Calculations on magnesium at the Σ3 (111)[1-10] symmetric tilt grain boundary in fcc iridium (areal solute density 1/0.77 nm⁻²) with PBEsol (remark: the same calculation in r2SCAN missed its lab check) yield a segregation energy at the most stable site, relative to a substitutional site in bulk Ir (negative = favorable segregation) of -0.20 eV.